Computed values

1. adsorbate-free Pt(111), one impact of a neutral 6.8 eV Xe atom, incident at 30° from the normal, on a line that passes 0.92 Å from Pt at the top and 1.86 Å from Pt at the top, slab at 0 K, depths below the host's highest atom, negative above it: r2SCAN molecular dynamics (remark: one trajectory, not a mean) distance from the projectile to its nearest atom (at 119.8 fs) 2.19 Å, distance from the projectile to its nearest atom (at 161.8 fs) 2.83 Å, distance from the projectile to its nearest atom (at 197.8 fs) 3.21 Å, distance from the projectile to its nearest atom (at 233.8 fs) 3.66 Å, distance from the projectile to its nearest atom (at 269.8 fs) 4.16 Å, distance from the projectile to its nearest atom (at 305.8 fs) 4.68 Å